Task: estimate the r2SCAN + SOC result for VZn5 (Cmmm, orthorhombic).
Answer: m_orb(V) for M ∥ b -0.034 μB and orbital contribution to the V magnetic moment with spins oriented along the c axis -0.030 μB

Task: estimate the r2SCAN result for YW2Si2C (P4/mmm, tetragonal) (remark: metallic, and in good metals electrons carry most of the heat).
Answer: electronic thermal conductivity κe at 300 K estimated using the Wiedemann-Franz law 17 W/m·K, K/G 1.97, speed of sound (longitudinal) 5.99 km s⁻¹, vt 3.30 km s⁻¹, average speed of sound 3.67 km s⁻¹, Debye characteristic temperature 438 K and amorphous limit of the lattice thermal conductivity 1.1 W/m·K

Q: What does r2SCAN give for anhydrous calcium tartrate (C2221, orthorhombic)?
A: The hole effective mass along the b axis is 5.2 m_0, the mh* along a is 8.6 m_0 and the hole effective mass along the c axis is 12 m_0.

Q: What does r2SCAN give for Tl2Cr2SnS6 (P-31m, trigonal)?
A: The Bader partial charge averaged over Tl sites is 0.65 e, the Bader partial charge averaged over Cr sites is 1.42 e, the Bader partial charge averaged over Sn sites is 1.70 e and the Bader partial charge averaged over S sites is -0.97 e.

Q: What does r2SCAN give for Mg7Si8O22F2 (Pnnm, orthorhombic)?
A: The Bader partial charge averaged over Mg sites is 1.77 e, the Bader partial charge averaged over Si sites is 3.34 e, the Bader partial charge averaged over O sites is -1.70 e and the Bader partial charge averaged over F sites is -0.91 e.

Q: What does r2SCAN give for La2MnAl3 (P63/mmc, hexagonal)?
A: The volume per atom is 22.4 Å^3/atom.

Q: What does r2SCAN give for Pb2(OH)2BrCl (Cm, monoclinic)?
A: The electron mass parallel to the a-axis is 0.26 m_0, the electron effective mass along b is 0.41 m_0 and the effective electron mass along c* is 1.6 m_0.

Task: estimate the r2SCAN result for Sr2Zn7Al (P-4m2).
Answer: volume per atom 20.1 Å^3/atom